When a slab model of the (0001) surface of Lu2O3 (lutetium oxide) (around 12 Å in thickness) is calculated with HSE06, the theoretical lowest direct band-gap energy E_dir is 5.482 eV.